{"compound": "amorphous In-Zn oxide (In:Zn = 1:3)", "system": "O atom (bonded to 1 In and 3 Zn; 2.90 Å from the defect) at an O vacancy (charge +2; the missing O was bonded to 1 In and 3 Zn; nearest metals Zn at 2.4 Å, In at 2.4 Å, Zn at 2.5 Å, Zn at 2.7 Å and Zn at 2.9 Å)", "method": "LAK on r2SCAN geometries", "remark": "such values missed their lab check; a learned potential made the glass", "C_Q(¹⁷O) [MHz]": 3.06}
{"compound": "rhodium at the (10-12)[1-210] symmetric tilt grain boundary in hcp ruthenium", "system": "Ru substitutional site, 3.4 Å off the boundary plane, 1 solute/0.69 nm²", "method": "r2SCAN", "remark": "this method missed its lab check", "dopant or impurity segregation energy, bulk Ru substitutional site as zero (negative if trapped) [eV]": -0.02}